DFT results

CePt8 (space group R32, rhombohedral) by r2SCAN => shear modulus of elasticity 44 GPa, Young's modulus (Y) 124 GPa
Sc4SnSe3 (space group I4/mmm, tetragonal) by PBEsol => shear modulus of elasticity 47 GPa, Young's modulus (Y) 118 GPa